formula; space group; case; method; calculated energy gap [eV]
Sb2S3; -; free-standing 2D crystal, in the Sb2Se3 lattice; HSE06@PBE; 1.62
Ti4Mn3Fe; I4/mmm; I4/mmm order with 50% unlike pairs; r2SCAN; 0.00
orthorhombic Zn2Cd2S2SeTe; Fmm2; -; LAK; 1.54
rhombohedral titanium selenide (Ti2Se3); R-3m; uniaxial strain ε = +1% along [11-20]; HSE06; 0.00
monoclinic BaGe3Te4; Pm; (100)-plane biaxial strain: +0.75%; B3LYP; 1.42
rhombohedral barium palladium oxide (BaPd4O8); R-3m; -; PBEsol+DMFT; 0.62
ZnHg3Se2Te2; Cmm2; -; BEEF-vdW; 0.00
CaFeOTe; P21/m; -; B3PW91; 2.87
triclinic C6H4F4Br2P2; P-1; -; r2SCAN+D3(BJ)-ATM; 2.95
β-Y2Si2O7; -; -; HSE03; 6.33
Pd3NiAu2; P4/mmm; spins ferromagnetic; r2SCAN; 0.00
monoclinic lithium nickel bromide (Li2NiBr5); Cm; (010)-plane biaxial strain: +1.6%; HSE06; 0.99
tetragonal cesium beryllium phosphide (CsBe4P3); P4/mmm; -; RS-DDH; 1.49
Ag4SnGeS6; Cm; at 8 GPa; r2SCAN; 0.28
AlSBr; C2/m; -; r2SCAN0; 5.48
rhombohedral Al7Sb5As2; R3m; (0001)-plane biaxial strain: -2%; TPSSh; 1.24